Calculated properties

compound	symmetry	theory	result
tetragonal zinc chromium sulfide (ZnCr5S8)	I-4m2, no. 119	r2SCAN shifted to the HSE06 gap	refractive index at 589 nm (E ⊥ c) 3.18; c-axis refractive index at 589 nm 3.41
Na2ThGeS4	P2/m	r2SCAN	E(VB) − E(VB−1) 1.01 eV
tetragonal Ca4GeS5	I4, no. 79	r2SCAN	valence-band hole effective mass within the ab plane 6.5 m_e; effective hole mass along the crystallographic c axis 0.33 m_e
orthorhombic lanthanum rhodium gallium silicide (La3Rh4Ga2Si2)	Immm, no. 71	r2SCAN	intraband plasma frequency 3.34 eV; Fermi-surface rms average of vF 3.86 ×10⁵ m/s; resistivity–mean free path product (ρλ) 18.4 ×10⁻¹⁶ Ω m²; lowest Drude plasma frequency 2.58 eV; ħω_p (max) 3.75 eV; best-axis ρλ 14.5 ×10⁻¹⁶ Ω m²
K2MoCl4F2	P-1	r2SCAN+U	spacing between the uppermost valence band and the next one of like spin 0.29 eV
orthorhombic AmCm3V4O16	C222, no. 21	r2SCAN	avg. Bader vol. (Am) 16.8 Å3; average Bader volume of Cm 16.4 Å3; avg. Bader vol. (V) 7.5 Å3; avg. Bader vol. (O) 15.4 Å3
orthorhombic Mg8PdIn2 intermetallic	Immm, no. 71	r2SCAN	abs(CQ) for In 72.9 MHz; frequency of the uppermost In NQR line 12.2 MHz
orthorhombic Mg3Au4Zn4 intermetallic	Immm, no. 71	r2SCAN	reflectance (λ = 450 nm) 78 %; reflectance (λ = 550 nm) 79 %; reflectance (λ = 633 nm) 81 %; reflectance (λ = 650 nm) 81 %
monoclinic MnAg2Au8 intermetallic	C2/m, no. 12	r2SCAN	C44 42.0 GPa; C55 22.9 GPa; C66 41.1 GPa; C15 -5.9 GPa; C25 1.0 GPa; C35 7.2 GPa
monoclinic titanium niobium silicide (Ti3Nb2Si4)	P2_1/c, no. 14	r2SCAN	average Bader charge of Ti 1.20 e; average Bader charge of Nb 0.94 e; average Bader charge of Si -1.37 e
orthorhombic CsFePO4·6H2O	Imm2, no. 44	r2SCAN+U	EFG tensor eigenvalue Vzz for P -0.102 ×10²¹ V/m²; electric field gradient asymmetry η at the phosphorus nucleus 0.97
hexagonal ScYCTe	P-6m2, no. 187	HSE06	calculated band gap including spin-orbit coupling 0.00 eV
Ca5Si2As6	Pbam	r2SCAN	energy above the ground-state hull 46 meV atom⁻¹; cohesive energy 3.88 eV per atom; ρ_calc 3.79 g cm⁻³
hexagonal LaRh2Al9 intermetallic	P6/mmm, no. 191	r2SCAN	calculated bandgap 0.0 eV
tetragonal Y3Rh4In intermetallic	P4/mmm, no. 123	r2SCAN	N_4d(EF) of Y in states/(eV·Y atom) 0.28; N_4d(EF) of Rh in states/(eV·Rh atom) 0.39; N_5s(EF) of In in states/(eV·In atom) 0.030; N_5p(EF) of In in states/(eV·In atom) 0.38
orthorhombic Bi	Cmmm, no. 65	r2SCAN+rVV10	ε2^inter(3 eV) 0.80; ε2^inter(5 eV) 0.34